DFT results

* a single Mo adatom on Cu(111) with Bi in a quarter of its top layer: DFT (PBEsol) (remark: not checked against measurements; the adatom is metastable, as it's lower once it enters or rearranges the surface; functionals disagree on its spin; the added element's arrangement is assumed) hopping diffusion barrier in the easiest direction 0.624 eV, barrier for exchange with a surface atom 0.913 eV
* isolated Mo atom on Co(0001) precovered with 1/4 monolayer of S: r2SCAN+rVV10 (remark: not checked against measurements; the added element's arrangement is assumed) hopping diffusion barrier in the easiest direction 0.935 eV
* single ruthenium adatom on a pseudomorphic iridium monolayer on ruthenium (0001): r2SCAN+rVV10 (remark: not checked against measurements; functionals disagree on its spin; the added element's arrangement is assumed) hopping diffusion barrier in the easiest direction 0.252 eV
* isolated Ru adatom on Mo(110) under 3% biaxial tensile strain: r2SCAN+rVV10 (remark: not checked against measurements) hopping diffusion barrier in the easiest direction 0.696 eV
* a single Cu adatom on Ta(110) with Ni in a quarter of its top layer: r2SCAN+rVV10 (remark: not checked against measurements; the program warned about an electronic state; the slab's magnetism may be an artefact; the added element's arrangement is assumed) hopping diffusion barrier in the easiest direction 0.613 eV, barrier for exchange with a surface atom 0.700 eV
* isolated Ru adatom on 2 ML of pseudomorphic Pd on W(110): r2SCAN+rVV10 (remark: not checked against measurements; the adatom is metastable, as it's lower once it enters or rearranges the surface; the added element's arrangement is assumed) hopping diffusion barrier in the easiest direction 0.814 eV
* one adsorbed Ir atom on a (111)-oriented Rh substrate compressed by 1.5% along both in-plane directions: RPBE (remark: not checked against measurements; functionals disagree on its spin) hopping diffusion barrier in the easiest direction 0.193 eV